Calculated properties

Calculations on trigonal MoS7SeTi3 (P3m1, no. 156) with PBE+D3(BJ) yield a lattice constant a of 3.275 angstrom, a c of 23.67 angstrom, a density of 4.101 g/cc, a mean nearest-neighbour (NN) spacing of 2.425 angstrom, a shortest S nearest-neighbour distance of 2.383 angstrom and a longest S–neighbour distance in the first coordination sphere of 2.428 angstrom. With DFT-PBEsol, we obtain for hexagonal C2In2KTl (P-6m2, no. 187) a DOS near E_F (about ±0.2 eV) of 0.205 states/eV per atom, a G_Hill of 26.38 GPa, an isotropic Young's modulus in the Voigt–Reuss–Hill (VRH) scheme of 67.64 GPa, an elastic stiffness constant C11 of 128.9 GPa, an elastic stiffness constant C12 of 68.78 GPa and an elastic stiffness constant C13 of 15.08 GPa. With SevenNet-0 (machine-learned potential), we obtain for monoclinic Cd5Mg3O8 (Pm, no. 6) a G_Hill of 24.61 GPa, an isotropic Young's modulus in the Voigt–Reuss–Hill (VRH) scheme of 68.04 GPa, an isotropic Poisson ratio (VRH) of 0.382, a polycrystalline longitudinal sound velocity of 4.973 km/s, a shear sound speed (polycrystalline) of 2.171 km/s and a Debye temperature from elastic wave velocities of 294.9 K. Calculations on monoclinic AlGa3N2Sb2 (Cm, no. 8) with DFT-PBEsol yield a formation enthalpy of -0.10 eV atom⁻¹. With DFT-PBE, we obtain for WO3 (Pm-3m) a lowest optical-branch frequency at the BZ center (negative for an imaginary mode) of -305.1 cm-1. Calculations on Sr4FeV2O10 (I4/mmm) with PBE+U yield a formation enthalpy of -2.79 eV atom⁻¹. With GFN1-xTB (tight binding), we obtain for Si7C6Ge (R3m) (at 2 GPa) a volume of 12.8 Å3/atom. With DFT-PBEsol, we obtain for NbNiSi (F-43m) a compression modulus of 192 GPa.